Q: What does r²SCAN give for an O vacancy near the interface of amorphous ZrO2 on amorphous Al2O3 (5.2 Å into the amorphous Al2O3 from interface 2, at a site bonded to 3 Al) (remark: one site in one model; a lower structure may be missing; the same calculation in HSE06 missed its lab check)?
A: The E(+2/0) − E$_{V}$, with E$_{V}$ of amorphous ZrO$_{2}$ is 3.06 eV.

Task: estimate the TASK result for hydrogen interstitial near the heterointerface of an amorphous ZrO$_{2}$ film on amorphous SiO$_{2}$ (1.3 Å inside a-SiO$_{2}$ from interface 1, coordinated by 1 O (q = +1) or 1 Si (q = -1)) (remark: one site in one model; one charge is only metastable; the H stays a proton, with its electrons on the stack's own atoms; the same calculation in HSE06 missed its lab check).
Answer: E(+1/0) − E$_{V}$, with E$_{V}$ of amorphous ZrO$_{2}$ 5.12 eV